DFT results

DFT (r2SCAN) predicts that a tetragonal Rh-Zn-In compound Rh2ZnIn2(100) slab (P4/mbm, No. 127) (9.8 Å film) has an average nearest-neighbor distance ⟨d_NN⟩ of 2.569 Å, a film thickness (nucleus to nucleus) of 8.645 Å and a minimum distance between any two atoms of 2.457 Å.